Computed values

| Compound | Symmetry | Case | Theory | Remark | Electron effective mass m* [m_0] |
|---|---|---|---|---|---|
| Sc6WO12 | R-3 | 3 GPa | LAK | doubtful | 4.82 |
| Sr2NiPtO6 | P-3m1 | at the lattice parameters of Ba2NiPtO6 | DFT (PBEsol) | - | 1.39 |
| SrCaMgPAs | Cmc21 | +3.6% (100) biaxial strain, out-of-plane dimension fixed | mBEEF | - | 0.43 |
| Ca3Mg2Cu2As4 | P-3m1 | - | SCAN | - | 0.42 |